cation-anion co-doped m-Hf₀.₅Zr₀.₅O₂ (P21/c), Al on 6.25% of cation sites, Cl on 3.12% of anion sites, fully relaxed Hf₁₅Zr₁₅Al₂O₆₂Cl₂ supercell, one special quasi-random structure by r²SCAN+rVV10 -> effective coordination number of Al 5.1, average bond distance of Al to its bonded neighbors 1.914 angstrom, effective coordination number of Hf 6.5, average bond distance of Hf to its bonded neighbors 2.123 angstrom, effective coordination number of Zr 6.4, average bond distance of Zr to its bonded neighbors 2.136 angstrom
rock salt AlN with Sr on 12.5% of the cation sites and Ti on 12.5% of the cation sites, stress-free, one quasi-random Al36Sr6Ti6N48 cell by r²SCAN+rVV10 -> effective coordination number of Al 4.8, average bond distance of Al to its bonded neighbors 1.997 angstrom, effective coordination number of Ti 4.6, average bond distance of Ti to its bonded neighbors 2.019 angstrom, effective coordination number of Sr 6.0, average bond distance of Sr to its bonded neighbors 2.457 angstrom
Mg/Si co-substituted AlN in the layered hexagonal phase, kept flat, with cation-site fractions of 8.33% and 8.33%, respectively, -1% biaxial strain relative to the wurtzite phase's (0001) plane, one Al₄₀Mg₄Si₄N₄₈ SQS cell by r²SCAN+rVV10 -> effective coordination number of Al 3.4, average bond distance of Al to its bonded neighbors 1.801 angstrom, effective coordination number of Mg 3.7, average bond distance of Mg to its bonded neighbors 1.915 angstrom, effective coordination number of Si 3.4, average bond distance of Si to its bonded neighbors 1.711 angstrom
layered hexagonal (held flat) AlN with Li on 12.5% of the cation sites and P on 12.5% of the cation sites, stress-free, one quasi-random Al36Li6P6N48 cell by r²SCAN+rVV10 -> effective coordination number of Al 4.3, average bond distance of Al to its bonded neighbors 1.921 angstrom, effective coordination number of P 4.2, average bond distance of P to its bonded neighbors 1.725 angstrom, effective coordination number of Li 4.6, average bond distance of Li to its bonded neighbors 2.047 angstrom
antipolar o-Hf₀.₅Zr₀.₅O₂ (Pbca) with 12.5% Al cation substitution compensated by 3.12% vacancies on the O sublattice, epitaxially strained to the (001) plane of the polar phase at +2% biaxial strain, in its own lowest-energy orientation, single Hf₁₄Zr₁₄Al₄O₆₂ SQS by r²SCAN+rVV10 -> effective coordination number of Al 5.1, average bond distance of Al to its bonded neighbors 1.936 angstrom, effective coordination number of Hf 6.4, average bond distance of Hf to its bonded neighbors 2.127 angstrom, effective coordination number of Zr 6.6, average bond distance of Zr to its bonded neighbors 2.152 angstrom
layered hexagonal (held flat) AlN with Mg on 37.5% of the cation sites and Mo on 12.5% of the cation sites, stress-free, one quasi-random Al24Mg18Mo6N48 cell by r²SCAN+rVV10 -> effective coordination number of Al 4.3, average bond distance of Al to its bonded neighbors 1.944 angstrom, effective coordination number of Mg 4.6, average bond distance of Mg to its bonded neighbors 2.090 angstrom, effective coordination number of Mo 4.3, average bond distance of Mo to its bonded neighbors 1.940 angstrom
Zn/Zr co-substituted AlN in the layered hexagonal phase, kept flat, with cation-site fractions of 8.33% and 8.33%, respectively, +1% biaxial strain relative to the wurtzite phase's (0001) plane, one Al₄₀Zn₄Zr₄N₄₈ SQS cell by r²SCAN+rVV10 -> effective coordination number of Al 3.6, average bond distance of Al to its bonded neighbors 1.856 angstrom, effective coordination number of Zn 3.7, average bond distance of Zn to its bonded neighbors 1.971 angstrom, effective coordination number of Zr 4.3, average bond distance of Zr to its bonded neighbors 2.035 angstrom